P-Cu2WS4, (001)-plane biaxial strain: -1.5%
functional: PET-OMAD-S+D3(BJ) (machine-learned potential)
volume: 19.1 Å³/atom

alpha-Zn3P2 (P42/nmc, no. 137), uniaxial strain ε = -2% along [110]
functional: GGA-PBE
calculated band gap: 0.25 eV
observed: unstrained Zn3P2 (P42/nmc): band gap = 1.5 eV